Simulation summary

1. LuTi2Ga4 (space group I4/mmm): r²SCAN magnetic moment per atom 0.00 μB per atom
2. MgIrZn4 (space group P6/mmm): r²SCAN R at λ = 450 nm 52 %, R at λ = 550 nm 57 %, R at λ = 633 nm 65 %, R at λ = 650 nm 65 %
3. Sr6Y2Ga4O15 (space group C2): r²SCAN elastic constant C44 44.5 GPa, elastic constant C55 59.9 GPa, elastic constant C66 43.7 GPa, elastic constant C15 -2.6 GPa, elastic constant C25 5.0 GPa, elastic constant C35 -4.9 GPa
4. ScNb4S8 (space group P6_3/mmc): r²SCAN unscreened Drude plasma frequency ħω_p 1.96 eV, lowest principal unscreened plasma frequency 0.83 eV, lowest plasmon frequency 20.87 eV, percentage of solar radiation absorbed by an opaque slab 67 %, visible light transmission (VLT) through a 10 nm film 42 %, energy width ΔE of the hyperbolic window 0.27 eV
5. Ba6PdAg5 (space group Cmmm): r²SCAN unscreened Drude plasma frequency ħω_p 4.18 eV, lowest principal unscreened plasma frequency 3.95 eV, lowest plasmon frequency 1.36 eV, photon-energy span of the clear window above the plasmon 0.00 eV, percentage of solar radiation absorbed by an opaque slab 50 %, visible light transmission (VLT) through a 10 nm film 33 %
6. KAgCd2Br6 (space group C2/c): r2SCAN+rVV10 electric field gradient Vzz at Cd 2.95 ×10²¹ V/m², ηQ(Cd) 0.90
7. Ga7AlO12 (space group P-1): r²SCAN energy spacing of the two uppermost valence bands 0.02 eV
8. Ti6VO12 (space group P-1): r2SCAN+U mean atomic volume 10.2 Å^3/atom